tetragonal Ta-Ag-Co compound TaAgCo2 [P4/mmm, tetragonal] was studied in GGA-PBEsol, where its E_form equals 0.04 eV/atom. tetragonal potassium scandium niobium oxide KScNb2O6 [P4/mmm, tetragonal] was studied in GGA-PBEsol, where its E_form equals -2.53 eV/atom. Within MACE-MPA-0 (machine-learned potential), orthorhombic Mo-Cr compound Mo5Cr2 [Fmmm, orthorhombic] (+1% biaxial strain in the (001) plane) is found to have a volume of 14.8 Å3/atom. Within rev-vdW-DF2, 2H-MoTe2 (-1% biaxial strain in the (0001) plane) is found to have a lowest q = 0 optical phonon frequency ν_opt (minus sign if imaginary) of 24.69 cm^-1. hexagonal Br1 N1 Os1 [P-6m2, hexagonal] was studied in GGA-PBE (remark: doubtful: it includes the strain energy of another functional's geometry), where its E_form equals 0.99 eV/atom. As measured, Fe (Fm-3m) has a = 3.591 Å (γ, fcc, 295 K). As measured, Fe (α (bcc), Im-3m) has a density of 7.86 g/cm³. cubic Fe [Fm-3m, cubic] was studied in GGA-PBEsol (remark: doubtful), where its lattice parameter a equals 3.404 Å, its crystallographic density Dx equals 9.400 g/cc, its average nearest-neighbor distance equals 2.407 Å, its shortest bond length from Fe to its first coordination sphere equals 2.407 Å and its distance from Fe to its farthest first-shell neighbor equals 2.407 Å. Within PET-OMat-S (machine-learned potential), Hf3Si3N8 [R3] is found to have a C44 of 85.40 GPa, a Voigt-Reuss-Hill Poisson ratio ν_VRH of 0.292, a longitudinal wave speed cL in a polycrystal of 6.029 km s⁻¹, a polycrystalline shear wave velocity of 3.265 km s⁻¹ and a Debye temperature from elastic constants of 475.8 K. Within GGA-PBE, monoclinic Cd1 Pb4 Se3 Te2 [Cm, monoclinic] is found to have an E_form of -0.47 eV/atom. rhombohedral ruthenium cobalt nickel silicide RuCo2NiSi8 [R3m, rhombohedral] was studied in GGA-PBE, where its volume equals 13.5 Å3/atom. monoclinic In4 S3 Te3 [C2/m, monoclinic] was studied in r2SCAN+D3(BJ), where its crystallographic density Dx equals 5.597 g/cc, its average nearest-neighbor distance equals 2.664 Å, its lattice parameter a equals 19.98 Å, its b equals 3.961 Å, its lattice constant c equals 7.074 Å and its conventional unit cell angle β equals 96.06 degrees. Measurements on unstrained CdSe (zincblende, F-43m) find a band gap of 1.7 eV (300 K). Within HSEsol, cubic CdSe [F-43m, cubic] (+2.25% shear strain between [001] and [110]) is found to have a calculated energy band gap of 1.32 eV. monoclinic Co-Ni-Ag compound CoNi2Ag3 [Cm, monoclinic] was studied in PET-OMat-S (machine-learned potential), where its E_form equals 0.38 eV/atom. Within LDA, trigonal tantalum cobalt nickel silicide Ta3Co2NiSi3 [P3m1, trigonal] is found to have a volume of 14.4 Å3/atom. cubic sodium lithium oxide NaLi7O4 [P-43m, cubic] (+4.5% shear strain between [110] and [001]) was studied in GGA-PBE, where its average nearest-neighbor distance equals 2.010 Å, its shortest bond length from Na to its first coordination sphere equals 2.162 Å and its distance from Na to its farthest first-shell neighbor equals 2.399 Å. TiRu2Ir [P4/mmm] was studied in GGA-PBEsol, where its electronic DOS in a window of about ±0.2 eV centered on the Fermi energy equals 1.110 states/eV per atom and its mean Fermi velocity ⟨vF⟩ equals 3.435 10⁵ m/s. Zr2AlC MAX phase (+0.5% uniaxial strain along [0001]) was studied in WC, where its electronic DOS in a window of about ±0.2 eV centered on the Fermi energy equals 0.345 states/eV per atom.